DFT results

According to BEEF-vdW, the (110) surface of MgNb2Rh3 in P4/mmm (4.1 Å film) has a work function Φ of 4.24 eV.

At the r2SCAN+SOC level, the (111) face of Ti3Te in Pm-3m, no. 221 (slab thickness = 14.1 Å) shows a work function Φ of 3.80 eV.

At the vdW-DF-C09 level, the (101) face of BaMgCu in P4/nmm, no. 129 (slab thickness = 7.8 Å) shows a work function Φ of 2.45 eV.

According to r2SCAN, the (100) face of BaPtIn3 in P4/nmm, no. 129 (slab thickness = 9.6 Å) has a work function Φ of 3.61 eV.

According to r2SCAN, the (110) face of Mg4Pd5Au in P4/mmm, no. 123 (slab thickness = 4.5 Å) has a work function Φ of 4.20 eV.

According to HSE06, the (001) face of NiAl12 in Im-3, no. 204 (slab thickness = 11.2 Å) has a work function Φ of 4.10 eV.

According to r2SCAN+rVV10, the (100) face of FePt2Ni in I-4m2, no. 119 (slab thickness = 3.7 Å) has a work function Φ of 5.06 eV.

At the r2SCAN level, the (0001) face of Pt2Ga2Al in P-3m1, no. 164 (slab thickness = 10.3 Å) shows a work function Φ of 4.42 eV.

At the optB86b-vdW+SOC level, the (110) face of CoV in Pm-3m, no. 221 (slab thickness = 8.1 Å) shows a work function Φ of 4.80 eV.

At the PBEsol level, the (001) face of YRu4P2 in P42/mnm, no. 136 (slab thickness = 7.5 Å) shows a work function Φ of 4.34 eV.

According to optB88-vdW, a (101) film of W2Cr (about 12 Å thick ({310} on the underlying cubic axes), with Mo for the outermost W) has a work function Φ of 3.82 eV.

At the LDA level, the (100) face of Au3InSbBi in P21/m, no. 11 (slab thickness = 14.8 Å) shows a work function Φ of 4.46 eV.

At the MS-PBEl level, the (001) face of LaCo4B4 in P42/n, no. 86 (slab thickness = 7.5 Å) shows a work function Φ of 3.55 eV.

According to LDA, the (110) face of CaMgYZn in F-43m, no. 216 (slab thickness = 5.2 Å) has a work function Φ of 3.32 eV.

At the r2SCAN+D3(BJ) level, a sheet of ZrMo2Se4Te2 in Cm, no. 8 (2-layer) (remark: doubtful) shows a work function Φ of 5.09 eV.

According to HSE06, the (010) surface of WMoIrAg in Pmm2 (20.2 Å film) has a work function Φ of 4.92 eV.

At the PBEsol level, the (110) face of quaternary Heusler CrFeCoGe in F-43m, no. 216 (slab thickness = 6.0 Å) (remark: doubtful) shows a work function Φ of 4.74 eV.

According to r2SCAN, the (100) surface of YCo2Ga2 in P4/nmm (6.0 Å film) has a work function Φ of 4.10 eV.

At the PBEsol level, the (100) face of Ta2Ni3 in P4/nmm, no. 129 (slab thickness = 4.7 Å) shows a work function Φ of 4.33 eV.

According to PBEsol, the (101) surface of CaTaGe in P4/nmm (7.2 Å film) has a work function Φ of 2.54 eV.

According to PBEsol, the (001) face of RhPt8Al2 in C2/m, no. 12 (slab thickness = 11.8 Å) has a work function Φ of 4.87 eV.

At the GAM level, the (0001) surface of Mg4Pt3 in R-3m (14.1 Å film) shows a work function Φ of 3.27 eV.

At the LDA level, the (110) surface of PdNiZnIn in F-43m (6.5 Å film) shows a work function Φ of 4.72 eV.

According to r2SCAN, a (001) film of Mg3PdIn (roughly 9 angstroms thick, using the ordered phase's crystallographic axes) has a work function Φ of 4.06 eV.